Cu2Ba2F7 (space group P-1) by r2SCAN meta-GGA => net magnetic moment μ 0.09 Bohr magnetons per atom
BiAgTi4 (space group Cmmm) by r2SCAN meta-GGA => cell volume per atom 18.5 Å3/atom